LAK on r2SCAN geometries predicts that an H atom (neighbours Zn at 1.65 Å (which has 4 O), Zn at 1.81 Å (4 O); nearest O at 2.42 and 2.65 Å) at interstitial H (charge -1; as H on metal; nearest metals Zn at 1.7 Å, Zn at 1.8 Å, In at 2.9 Å, Zn at 3.0 Å and Zn at 3.2 Å) in a-In-Zn-O (cation ratio In:Zn = 1:2) (remark: such values missed their lab check, which had only other elements; a learned potential made the glass; usually not the lowest form at this charge) has a quadrupole coupling C_Q of ²H of 0.054 MHz and a field-gradient asymmetry η of 0.37. transition-state theory with Eckart tunneling on PBE0-D3(BJ)//ωB97X-D3(BJ) gives the gas-phase ligand transfer Sb(N(CH3)2)3 + AlH3 -> SbH(N(CH3)2)2 + AlH2(N(CH3)2) (remark: not checked against measurements; in ωB97M-V at 300 °C it's limited by collisions, so only an upper bound; overstated, as the saddle lies below the reactants; the pair may be trapped as a complex) a log10 of the rate constant in cm³ molecule⁻¹ s⁻¹ (100 °C, high-pressure limit) of -9.4, a log10 of the rate constant in cm³ molecule⁻¹ s⁻¹ (200 °C, high-pressure limit) of -9.3, a log10 of the rate constant in cm³ molecule⁻¹ s⁻¹ (300 °C, high-pressure limit) of -9.3 and a log10 of the rate constant in cm³ molecule⁻¹ s⁻¹ (400 °C, high-pressure limit) of -9.2.